Calculated properties

intermetallic V<sub>3</sub>Ni<sub>7</sub> (C2/m) was studied in r²SCAN, where its E<sub>f</sub> equals -0.2 eV per atom. orthorhombic copper cadmium germanium sulfide was studied in AMSET without the carriers' screening of phonons (r2SCAN's bands fitted to HSE06's, with spin-orbit coupling), where its fraction of electron scattering due to polar phonons in the pure crystal at 600 K equals 93 %, its n-type power factor anisotropy at 600 K (AMSET, best-axis peak over worst-axis value at the same doping) equals 1.2, its n-type PF_max at 600 K (AMSET, best axis) equals 6.4 μW/(cm K²), its electrical conductivity at an electron concentration of 10¹⁹ cm⁻³ and 600 K (AMSET) equals 158 S/cm and its electron mobility at n = 10¹⁹ cm⁻³ and 600 K (AMSET) equals 98 cm2/V·s. Within HSE, La₃AgSnS₇ (lanthanum silver tin sulfide) (P6₃) is found to have a calculated minimum direct band gap of 3.06 eV. yttrium scandium nitride (Y<sub>2</sub>ScN<sub>3</sub>) (C2/m) was studied in r²SCAN, where its volume per atom equals 14 Å³/atom.